Ga-Zn-O in the amorphous phase (Ga:Zn at. ratio 1:5), Zn atom (bonded to 4 O; 2.12 Å from the defect) at an O vacancy (charge +2; the missing O was bonded to 4 Zn; nearest metals Zn at 2.1 Å, Zn at 2.4 Å, Zn at 2.5 Å, Zn at 2.5 Å and Zn at 3.0 Å) by r²SCAN (remark: such values missed their lab check; a learned potential made the glass) → ⁶⁷Zn NQCC (C_Q) -20.5 MHz, quadrupole asymmetry parameter η 0.68
titanium diboride (TiB2) (space group P6/mmm), cleavage along the (11-20) plane, AlB2 prototype, cleavage across a 1.51 Å interplanar gap, each surface terminated by both Ti and B by r²SCAN → rigid decohesion energy at an opening of 1.05 Å 5.781 J/m2, rigid decohesion energy at an opening of 1.4 Å 6.966 J/m2, rigid decohesion energy at an opening of 1.9 Å 7.731 J/m2, rigid decohesion energy at an opening of 2.6 Å 8.219 J/m2, rigid decohesion energy at an opening of 3.6 Å 8.457 J/m2, unrelaxed cleavage energy at full separation 8.523 J/m2
cobalt (Co) (space group P63/mmc), Au substituting for Co at the basal ⟨a⟩ edge dislocation, slip vector 1/3⟨11-20⟩, slip plane (0001), line sense along ⟨1-100⟩, linear defect density 1 per 8.7 Å by r2SCAN on RPBE geometries (remark: this method missed its lab check in other metals; this method wrongly puts fcc cobalt below hcp) → binding energy to the dislocation (positive = attractive) 0.26 eV
amorphous indium gallium zinc oxide with an atomic ratio of In:Ga:Zn = 1:2:1, O atom (neighbours Ga at 1.81 Å (which has 4 O), Zn at 1.87 Å (3 O), In at 2.08 Å (5 O); 2.71 Å from the defect) at an O vacancy (charge 0; the missing O was bonded to 1 In, 1 Ga and 1 Zn; nearest metals Ga at 1.7 Å, In at 1.8 Å, Zn at 1.9 Å, Ga at 3.7 Å and In at 4.0 Å) by HSE06 on r2SCAN geometries (remark: such values missed their lab check; a learned potential made the glass) → ¹⁷O quadrupolar coupling constant C_Q 5.45 MHz, quadrupole asymmetry parameter η 0.71
Si–Si oxidation in SiF3–SiH(SiH3)2 (Si cluster model) by CH3COOOH(aq), extra explicit H2O: 3, etchant: 1 mol/L, reaction type: multistep oxidation by B3LYP-D4/C-PCM (remark: this method missed its lab check) → Gibbs free energy increase at 25 °C between the two points that define the ωB97M-V barrier 36.1 kJ mol⁻¹
OH-terminated bixbyite Y2O3(111) with a bridging OH density of 3.1 nm⁻², surface Y atom (bonded to 5 O, and to O of the adsorbate; 1.5 Å below the adsorbate-free surface's top heavy atom; one of 3 alike) beside the adsorbed product of the step OH* + MeSO3H → O3SMe* + H2O, coverage = 0.52/nm2 by PBEsol ΔSCF on r2SCAN+rVV10 geometries (remark: its lab check passed, but had no case like this; the product may have lower forms; less sure for a transition metal in a compound) → ΔBE(Y 3d5/2) vs. the substrate peak 0.20 eV
luzonite AlAs4Ga3 (space group P-43m), vanadium on the Al site, chemically ordered alloy by r²SCAN → shortest V–As separation, defect charge 0 2.47 Å, distance of the V atom from the lattice site, charge 0 0.01 Å, shortest V–As separation, defect charge -1 2.48 Å, distance of the V atom from the lattice site, charge -1 0.15 Å
hexagonal lanthana, vanadium on the La site, charge 0, spin 1, about C3v symmetry, nucleus: La with 7 O at 2.34 to 2.73 Å, 3.39 Å from the atom with the most spin, mean of 3 alike by DD-PBE0 on HSE06 geometries → N↑ − N↓ in the atom's Voronoi cell 0.002 electrons